r2SCAN+rVV10//rev-vdW-DF2 predicts that the reaction Ru(CH3C(O)CHC(CH2)O)* → Ru* + CH3C(O)CHC(CH2)O* on Ru(10-11) (remark: the same calculation in rev-vdW-DF2 missed its lab check) has an activation energy from the adsorbed reactant of 0.74 eV.
optB88-vdW//rev-vdW-DF2 predicts that the reaction CH2C(O)CC(CH)O* → CH2C(O)CC(C)O* + H* on Mo(110) (remark: the same calculation in rev-vdW-DF2 missed its lab check) has an activation energy from the adsorbed reactant of 0.82 eV.
rev-vdW-DF2 predicts that the reaction Ti(CH3CH(CH3)O)3(CH3C(CH3)O)* → Ti(CH3CH(CH3)O)3* + CH3C(CH3)O* on Si-terminated C49-TiSi2(021) (axes a < c < b) (remark: this method missed its lab check; the barrier may be too low, as DFT didn't follow the whole path) has an activation energy from the adsorbed reactant of 1.34 eV.
rev-vdW-DF2 gives *HCOOH → *COOH + *H on Rh(111) predosed with chlorine to 6.0 atoms nm⁻² (slab cell with a surface area of 1.01 nm²) (remark: this method missed its lab check on clean surfaces' barriers) an activation energy from the adsorbed reactant of 0.52 eV and a reverse activation barrier from the separately adsorbed products of 0.81 eV.
rev-vdW-DF2 predicts that the surface reaction Ir(cyclo[C(CHCH3)CHCHCHCH])_ads → Ir_ads + cyclo[C(CHCH3)CHCHCHCH]_ads on Ir(211) (remark: this method missed its lab check; the saddle has no imaginary mode on a rigid slab) has an activation energy from the adsorbed reactant of 0.97 eV.